{"compound": "free-standing (001) slab of monoclinic (P21/c) HfO2 with 6 cation layers", "system": "2×1 cell, bare, doped with 2 La for Hf and 1 O vacancy per 53 Å² cell, dopants in the outermost cation layer", "method": "one-shot HSE06 on r2SCAN+rVV10 orbitals and geometries", "remark": "the same calculation in r2SCAN+rVV10 missed its lab check; includes a lasting rearrangement of the host; the doped film is only metastable with the dopants in the middle", "E_seg(La) relative to mid-slab sites (negative if the segregated site is preferred) [eV per La]": -1.835}